HSE06 run on LaPdCuZn in R3m, -3.6% biaxial strain in the (11-20) plane, other dimensions held finished: lowest zone-centre optic mode frequency (negative when imaginary) = 88.04 cm⁻¹